Simulation summary

Calculations on an Y_Ge center in tetragonal GeO2 (charge 0, spin 1/2, about Cs symmetry, nucleus: Ge with 6 O at 1.79 to 1.93 Å, 1.93 Å from the atom with the most spin) with PBEsol on HSE06 geometries yield an e²qQ/h of ⁷³Ge of 22.2 MHz and a spin density integrated over the atom's Voronoi cell of -0.005 electrons.